Formula, Space group, Case, Theory, Result, experimental value
ordered Hg0.25Zn0.75Se0.75Te0.25, "R3m, no. 160", -, PET-OMAD-S (machine-learned potential), E_f -0.47 eV per atom, -
A15 niobium-three-tin, -, -0.8% uniaxial strain along [001], DFT-PBEsol, calculated electronic band gap 0.00 eV, "unstrained Nb3Sn (A15, Pm-3n): band gap 0 eV (a metal, no gap)"
Nb3TiC2N2, Pmm2, -, PET-OMat-S (machine-learned potential), isotropic shear modulus μ (Hill approximation) 141.2 GPa; E_Hill 360.1 GPa; ν_H 0.275; isotropic aggregate V_P 7.980 km/s; shear sound speed (polycrystalline) 4.443 km/s; Debye temperature (elastic) 662.5 K, -
Ta4C3Si, "Pmm2, no. 25", -, TPSS, E_f -0.12 eV per atom, -
Rh3NiAl2, P4/mmm, -, DFT-PBEsol, net spin moment 0.27 Bohr magnetons per atom, -
CuNb2Sb3, P-4m2, -, DFT (LDA), E_f -0.23 eV per atom, -
gray arsenic, -, -, HISS, DOS near E_F (about ±0.2 eV) 0.033 states/eV per atom, -
BaNaMg2In2, "P-3m1, no. 164", on the lattice of BaCaMg2In2, DFT-r2SCAN, (ρλ)_c 37.72 10⁻¹⁶ Ω m², -